DFT results

Crystal & Symmetry & Case & Theory & Surface energy γ [J m⁻²] \\
\hline
Cu$_2$SiSe$_3$ & Imm2, no. 44 & (010)-oriented surface, d$_{slab}$ = 11.5 Å & r²SCAN & 0.28 \\